Simulation summary

Task: estimate the DFT (PBEsol) result for V₄SiTe₈ in No. 216.
Answer: elastic stiffness coefficient c44 41.97 GPa, maximum local spin moment 1.026 μB, Poisson's ratio from the Hill-averaged bulk and shear moduli 0.240, longitudinal sound velocity vl (polycrystalline) 4.136 km/s, transverse wave speed cT in a polycrystalline solid 2.420 km/s and θD from the mean sound velocity 277.7 K

Q: What does DFT-LDA give for ScPS₂Se₂ in No. 5?
A: The theoretical energy gap is 0.78 eV.

Q: What does PET-OMAD-S (machine-learned potential) give for ordered CaS₀.₂₅Se₀.₇₅ in No. 65?
A: The mean atomic volume is 24.5 Å³ per atom.

Q: What does r2SCAN meta-GGA give for ordered KNa₀.₅Li₀.₅Te in No. 115?
A: The mean atomic volume is 32.7 Å³ per atom.

Q: What does r2SCAN meta-GGA give for wolframite-type ScTaO₄?
A: The shortest Sc–neighbor distance in the first coordination shell is 2.078 angstrom and the d_max from Sc to its first coordination shell is 2.177 angstrom.

Q: What does LAK give for Al4PAs3 in Amm2 (at 2 GPa)?
A: The mean atomic volume is 22.3 Å³ per atom.

Q: What does r2SCAN meta-GGA give for CaCu4Bi2 in R-3m?
A: The mean atomic volume is 19.5 Å³ per atom.

Task: estimate the HSE06 hybrid DFT result for Mn3ZnC in Pm-3m (+2.4% biaxial strain in the (110) plane, other dimensions held).
Answer: theoretical energy gap 0.00 eV